| compound | space group | system | method | result |
|---|---|---|---|---|
| Pt3Ag2 | - | (0001) film, ~12 Å thick, outermost Pt replaced by Ni | PBEsol+SOC | magnetic moment 0.21 μB per atom |
| HfZrSe3Te | #12 | neutral Se vacancy (next to 2 Hf and 1 Zr), supercell size: 36 atoms | r2SCAN+D3(BJ) | mean outward shift of the defect site's first shell of neighbours 0.394 Å; largest shift of a host atom 0.403 Å |
| Sc6AlN7 (100) surface | #12 | t_film = 9.8 Å | r2SCAN+D3(BJ) | ionization energy 3.62 eV |
| Li2CuSn2 | - | (001) film, about 10 Å thick | HSE | work function 3.91 eV |
| CaMg8Rh4 | #12 | neutral B interstitial defect, supercell size: 26 atoms | HSE | density of states within about 0.4 eV of the Fermi level 0.327 states/eV per atom |
| ScI3 | - | Y substituting for Sc in a sheet, 1 in every 8 substituted | vdW-DF3-opt1 | ionization energy 6.26 eV |
| Al5Ga3Sb4As4 | Cm | - | GGA-PBEsol | formation energy -0.07 eV per atom |
| Sr2SiO4 (110) surface | #11 | t_film = 7.7 Å | HISS | ionization energy 5.28 eV |
| MgLa2Zn3Al4 | #115 | - | r2SCAN+SOC | density of states within about 0.4 eV of the Fermi level 0.312 states/eV per atom |
| MgLaAgIn | #216 | Cd substituting for In, 1 in every 8 substituted | HSE | density of states within about 0.4 eV of the Fermi level 0.332 states/eV per atom |
| VMo3 (110) surface | #225 | t_film = 6.5 Å | PET-OMat-S (machine-learned potential) | surface energy 2.85 J/m² |
| Pb4SSe3 (001) surface | #11 | t_film = 12.1 Å | r2SCAN+rVV10 | ionization energy 4.57 eV |